Computed values

crystal	space group	system	theory	Θ_D (elastic) [K]	experiment
wurtzite zinc sulphide	-	at 2.5 gigapascals	DFT-PBEsol	349.5	ZnS (phase not stated) at ambient pressure: Debye temperature = 315 K (calorimetric, limit T to 0 K)
Hg2Pd	P4/mmm, tetragonal	-	DFT (LDA)	179.6	-
ordered Ga0.5Al0.5As	R-3m, rhombohedral	-	DFT-PBEsol	244.8	-
Sc3MgB8	P6/mmm, hexagonal	-	DFT-PBEsol	1104	-
B11 AuTi	-	-	DFT-PBEsol	315.0	-
YKS2	R-3m, rhombohedral	biaxially strained by +1.5% in the (0001) plane	DFT-PBEsol	342.0	-
MgGeS3	R-3, rhombohedral	-	DFT-PBEsol	393.5	-
ordered Ge0.25Si0.75	P3m1, trigonal	biaxially strained by -3% in the (0001) plane	DFT-PBEsol	524.2	-